Computed values

compound, space group, case, theory, remark, result, experimental value
PdAuAg, C2, "(100) surface, 9.2 Å film", HSE06, -, calculated band gap 0.0 eV, -
Ti5MnIr6, Immm, -, vdW-DF-cx, -, density of states within about 0.4 eV of the Fermi level 0.696 states/eV per atom; spin polarisation near the Fermi level -13.53 %; largest spin moment on one atom 2.894 μB, -
ordered Ge₀.₅Si₀.₅C (100), Ama2, 10.6 Å thick, HSE06, -, density of states within about 0.2 eV of the Fermi level 0.169 states/eV per atom, -
Al₆Ru₅, C2/m, "Ni substitutional on Al (NiAl) (13-fold site), 1 out of 18", r2SCAN, -, substitution energy 2.0 eV, -
Ag2SnSe3, Fdd2, "Mn substituting for Ag (site 1 of 3), 1 in 8", HISS, "doubtful: the moment doesn't fit the electron count, so bands are partly filled on this k-mesh", calculated widest gap near the Fermi level 0.320 eV; calculated gap between filled and empty levels 0.000 eV; net spin moment of the cell 4.5 μB; largest spin moment on one atom 4.455 μB, "undoped Ag2SnSe3 (phase not stated): band gap = 0.81 eV (293 K, photoelectric measurements)"
Zn₅SSe₃Te, P1, "neutral Se monovacancy (VSe) (site 3 of 3), 30-atom host supercell", sX-LDA, -, calculated widest gap near the Fermi level 2.231 eV; calculated gap between filled and empty levels 2.231 eV, -
NiZrSi₂ (100), Cmcm, 9.2 Å thick, HSE06, doubtful: it includes the strain energy of another functional's geometry, surface energy 1.9 J/m², -
Zn₂HgS₃, Pmm2, -, HSE12, -, calculated widest gap near the Fermi level 2.261 eV; calculated gap between filled and empty levels 2.261 eV, -
PtNiCoSi₃, Pm, -, WC, doubtful: it includes the strain energy of another functional's geometry, energy of mixing from CoNi2Si3 and CoPt2Si3 in the P21/m structure 9.909 meV/atom, -
BaScO3, Pm-3m, "Hf substituting for Sc, 1 in 8", r²SCAN+SOC, -, density of states within about 0.4 eV of the Fermi level 0.938 states/eV per atom, -
Zr₃SiO₈, I4̄2m, -, HSE06, -, calculated widest gap near the Fermi level 5.677 eV; calculated gap between filled and empty levels 5.677 eV, -
Fe₂GdB₂, I4/mmm, -, PBEsol, -, volume 12 Å³ per atom, -
Mg₂GeO₄ (001), Fddd, 13.5 Å thick, HSE06, -, electron affinity 3.1 eV, -
ordered HgSe₀.₅Te₀.₅, Pmn2₁, -, r2SCAN, -, lattice constant a 4.516 Å; lattice constant b 9.036 Å; lattice constant c 6.373 Å; density 7.760 g/cm³; mean distance to the nearest neighbour 2.723 Å; shortest distance between two atoms 2.680 Å, -
InSiS₃, P3̄1m, "2D slab, 3 layers thick", rev-vdW-DF2, -, cleavage energy 0.3 J/m², -
BiInSe3, Pnma, "(010) surface, 6.1 Å film", PET-MAD-S 1.6 (machine-learned potential), -, surface energy 0.4 J/m², -
Sn₈Cu₂AuPd₃, Pm, -, HSE06, -, density of states within about 0.4 eV of the Fermi level 0.322 states/eV per atom; energy of mixing from Pd2CuSn4 and Au2CuSn4 in the R-3m structure -1.419 meV/atom, -
Ga₅Co₄Fe, P4/mmm, -, PBEsol, -, lattice constant a 2.843 Å; lattice constant c 14.19 Å; density 9.271 g/cm³; mean distance to the nearest neighbour 2.451 Å; shortest distance between two atoms 2.445 Å, -
GaAl₄B₅P₈As₂, Cm, -, PBEsol, doubtful: it relaxed to a cell whose proportions differ from the given one's by over 8%, volume 16 Å³ per atom, -
FeRuCaP₂, I4̄m2, "neutral Ru on the P site (RuP), 25-atom simulation cell, with respect to the elemental phases", SevenNet-0 (machine-learned potential), -, formation energy 2.9 eV, -
FeInZn₃O₆, R3m, "neutral O monovacancy (VO) (site 4 of 6), 33-atom host supercell", r2SCAN, not the ground state, density of states within about 0.4 eV of the Fermi level 0.143 states/eV per atom; spin polarisation near the Fermi level 19.28 %; net spin moment of the cell 13.85 μB; largest spin moment on one atom 4.021 μB, -
ZnHg₂STe₂, Cm, "Se substitutional on Te (SeTe) (site 2 of 4), 1 out of 12", HSE06, -, calculated gap between filled and empty levels 0.150 eV, -
Pd₂RuO₆, P3̄1m, -, optB88-vdW, -, density of states within about 0.4 eV of the Fermi level 0.498 states/eV per atom; spin polarisation near the Fermi level -59.53 %; largest spin moment on one atom 1.252 μB, -
MoBaO₃, P6₃/mmc, -, optPBE-vdW, -, density of states within about 0.4 eV of the Fermi level 0.376 states/eV per atom, -